DFT results

At the HISS level, a regular Si-Si bond with added F near the interface of SiO₂ on Si₀.₅Ge₀.₅(001) strained to Si (at a depth of 1.6 Å in the Si₀.₅Ge₀.₅ from interface 1) (remark: one site in one model; shallow levels aren't counted; its depth differs with its charge) shows an equilibrium trap charge state with the Fermi level at Ev of Si₀.₅Ge₀.₅ of 1 e and a thermodynamically stable charge state at EF = E_CBM in Si₀.₅Ge₀.₅ of -1 e.